Simulation summary

formula	system	theory	remark	result
silicon (100) surface, 2×1 dimer reconstruction, with one hydrogen atom on each dimer atom	reaction Si-H* + TiI4 → Si-I* + TiHI3, surface cell area 1.18 nm²	optB88-vdW//r2SCAN+rVV10	r2SCAN+rVV10 missed its lab check on barriers	activation barrier (from the adsorbed state) 1.08 eV; transition-state energy (relative to the separated reactants) 0.46 eV
gas-phase dissociative ionization e⁻ + InMe3(OH2) → InMe3⁺ + H2O + 2 e⁻	-	ωB97M-V//ωB97X-D3(BJ)	not checked against measurements	thermochemical threshold energy at 0 K 8.46 eV
H2Se adsorbed on clean Ge(100)-(2×2), primitive cell, buckled dimers	coverage 0.78 per nm², reacted: split into SeH (on Ge) and H (on Ge), 1 Se-H bond opened	HSE06-D3//r2SCAN+rVV10	the same calculation in r2SCAN+rVV10 missed its lab check; other products may be lower	reactive adsorption energy from the gas (negative if exothermic) -1.78 eV
unpassivated NiO(100) surface	reaction Ni(acac)2* + 2 H* (on O) → Ni vacancy holding 2 H + Ni(acac)2(g) at a top Ni atom (originally bonded to 5 O), 1.38 nm² supercell	r2SCAN+rVV10	not checked against measurements; another spin state is close in energy; crowded by its periodic images	desorption energy of the etch product 2.84 eV
gas-phase dissociation Si(CF3)3⁺ (rearranged) → Si(CF3)2⁺ (rearranged) + CF3	-	ωB97M-V//ωB97X-D3(BJ)	not checked against measurements	dissociation energy at 0 K 3.88 eV
the gas-phase reaction LuI3 → LuI2 + I	-	a collision-limit estimate on ωB97M(2)//PBE0-D3(BJ)	not checked against measurements	log10 of an upper bound on the high-pressure rate constant in s⁻¹ (200 °C) -22.7; log10 of an upper bound on the high-pressure rate constant in s⁻¹ (300 °C) -15.7; log10 of an upper bound on the high-pressure rate constant in s⁻¹ (400 °C) -10.8
aqueous [CuBr(H2O)3]	distorted tetrahedral, singlet	ωB97M-V/SMD//B3LYP-D4 with no outer waters	-	intrinsic atomic orbital charge on Cu 0.65 e; intrinsic atomic orbital charge on the Br ligand -0.80 e; mean intrinsic atomic orbital charge per water ligand 0.05 e; intrinsic atomic orbital charge on the most positive H 0.425 e
bond scission in Mo(NH2)(OH)* to give Mo(NH2)* and OH* on a β-Mo2N(001) slab terminated by Mo and N atoms	-	r2SCAN+rVV10//rev-vdW-DF2	this method puts whole depositions too far uphill; the program warned about an electronic state	reaction energy (each species adsorbed separately) 1.05 eV
two-atom system of uncharged Pd and Sb in free space	lowest-energy spin-unrestricted solution found	scalar-relativistic PBE0	unlike r2SCAN's	net number of unpaired spins (0.5 Å apart) 3; net number of unpaired spins (1.2 Å apart) 1
gas-phase dissociative ionization e⁻ + n-C3F7OCF=CF2 → CF3CF2CFOCFCF2⁺ + F + 2 e⁻	parent molecule: perfluoro(propyl vinyl ether)	ωB97M-V//ωB97X-D3(BJ)	-	thermochemical threshold energy at 0 K 13.23 eV
gas-phase reaction Zr(nPr)Cl3 → ZrHCl3 + propene	-	ωB97M(2)//PBE0-D3(BJ)	not checked against measurements; the saddle lies below the separated products	activation enthalpy at 298 K (one step) 108.9 kJ/mol
the gas-phase dissociative electron attachment e⁻ + In(dmp) → In + dmp⁻	dmp: 3-dimethylaminopropyl	PBE0-D3(BJ)//ωB97X-D3(BJ)	not checked against measurements	thermochemical threshold energy at 0 K 2.49 eV